Calculated properties

With DFT-r2SCAN, we obtain for Co4SnSb12 (Im-3) a modulus of elasticity in shear of 53 GPa and a modulus of elasticity of 134 GPa.
Calculations on Th2ScSi2 (P4/mbm) with DFT-r2SCAN yield a modulus of elasticity in shear of 51 GPa and a modulus of elasticity of 130 GPa.
With DFT-r2SCAN, we obtain for Mg2In12Sn10PTe23 (Imm2) a modulus of elasticity in shear of 18 GPa and a modulus of elasticity of 48 GPa.
Calculations on cubic Ga6Na4Pd7 (Im-3m, #229) with DFT-r2SCAN yield a modulus of elasticity in shear of 33 GPa and a modulus of elasticity of 87 GPa.
With DFT-r2SCAN, we obtain for Ti3TaN4 (R-3m) a modulus of elasticity in shear of 176 GPa and a modulus of elasticity of 442 GPa.
With DFT-r2SCAN, we obtain for MnAlSi (C2/c) a modulus of elasticity in shear of 125 GPa and a modulus of elasticity of 308 GPa.
With DFT-r2SCAN, we obtain for ZrZn3 (Pm-3m) a modulus of elasticity in shear of 45 GPa and a modulus of elasticity of 119 GPa.
With r2SCAN+rVV10, we obtain for rhombohedral Cu3Nd3Sb4 (R3m, #160) a modulus of elasticity in shear of 32 GPa and a modulus of elasticity of 83 GPa.
Calculations on triclinic CuIr4O18Sr5 (P1, #1) with DFT-r2SCAN yield a modulus of elasticity in shear of 29 GPa and a modulus of elasticity of 74 GPa.
With r2SCAN+rVV10, we obtain for monoclinic Ca3F16Mg5 (C2/c, #15) a modulus of elasticity in shear of 48 GPa and a modulus of elasticity of 124 GPa.
Calculations on orthorhombic CuKS (Cmcm, #63) with r2SCAN+rVV10 yield a modulus of elasticity in shear of 11 GPa and a modulus of elasticity of 29 GPa.
Calculations on Ba2TaMoO6 (Fm-3m) with DFT-r2SCAN yield a modulus of elasticity in shear of 101 GPa and a modulus of elasticity of 253 GPa.
Calculations on rhombohedral Bi2Mg15Te12 (R-3, #148) with r2SCAN+rVV10 yield a modulus of elasticity in shear of 12 GPa and a modulus of elasticity of 31 GPa.
With r2SCAN+rVV10, we obtain for orthorhombic AsIn7P6 (Cmc21, #36) a modulus of elasticity in shear of 32 GPa and a modulus of elasticity of 84 GPa.
With r2SCAN+rVV10, we obtain for AgBi2Te4 (C2/m) a modulus of elasticity in shear of 14 GPa and a modulus of elasticity of 38 GPa.
Calculations on monoclinic As16AuCo7O48 (C2/m, #12) with r2SCAN+U yield a modulus of elasticity in shear of 76 GPa and a modulus of elasticity of 197 GPa.
Calculations on rhombohedral Cs2In15Sc15Te32 (R-3m, #166) with r2SCAN+rVV10 yield a modulus of elasticity in shear of 22 GPa and a modulus of elasticity of 55 GPa.
With DFT-r2SCAN, we obtain for monoclinic Hf7O15Sn (P21, #4) a modulus of elasticity in shear of 81 GPa and a modulus of elasticity of 207 GPa.
With DFT-r2SCAN, we obtain for monoclinic Ba2CaSnTe4 (P2/m, #10) a modulus of elasticity in shear of 20 GPa and a modulus of elasticity of 51 GPa.
With DFT-r2SCAN, we obtain for cubic Laves phase Ir2Th a modulus of elasticity in shear of 81 GPa and a modulus of elasticity of 215 GPa.
With DFT-r2SCAN, we obtain for FeRuP (P-62m) a modulus of elasticity in shear of 87 GPa and a modulus of elasticity of 230 GPa.
Calculations on trigonal GaHf4N2PbTl (P3m1, #156) with DFT-r2SCAN yield a modulus of elasticity in shear of 61 GPa and a modulus of elasticity of 155 GPa.
Calculations on monoclinic Ag2Au4Pt3 (Cm, #8) with r2SCAN+rVV10 yield a modulus of elasticity in shear of 42 GPa and a modulus of elasticity of 117 GPa.
Calculations on triclinic Al2B2HN2O10PSi2 (P1, #1) with DFT-r2SCAN yield a modulus of elasticity in shear of 28 GPa and a modulus of elasticity of 71 GPa.
Calculations on tetragonal Mg3Pd20Si6 (I4/mmm, #139) with DFT-r2SCAN yield a modulus of elasticity in shear of 48 GPa and a modulus of elasticity of 130 GPa.
With r2SCAN+rVV10, we obtain for monoclinic Cs3N8O8Sc8Zr4 (Cm, #8) a modulus of elasticity in shear of 46 GPa and a modulus of elasticity of 123 GPa.
With DFT-r2SCAN, we obtain for orthorhombic AgPd3S4 (Cmmm, #65) a modulus of elasticity in shear of 15 GPa and a modulus of elasticity of 44 GPa.
Calculations on anti-ThCr2Si2-type BiGd2O2 with DFT-r2SCAN yield a modulus of elasticity in shear of 35 GPa and a modulus of elasticity of 91 GPa.
With DFT-r2SCAN, we obtain for monoclinic Ba8Bi2O11 (P21/c, #14) a modulus of elasticity in shear of 29 GPa and a modulus of elasticity of 75 GPa.
Calculations on trigonal Al13AsP10Se3 (P3, #143) with r2SCAN+rVV10 yield a modulus of elasticity in shear of 43 GPa and a modulus of elasticity of 108 GPa.
With DFT-r2SCAN, we obtain for ZrCuGe (I4/mmm) a modulus of elasticity in shear of 86 GPa and a modulus of elasticity of 214 GPa.
As measured, AgBiBr6Cs2 (Fm-3m) has a Young's modulus of 22.6 GPa. With r2SCAN+rVV10, we obtain for cubic AgBiBr6Cs2 (Fm-3m, #225) a modulus of elasticity in shear of 11 GPa and a modulus of elasticity of 29 GPa.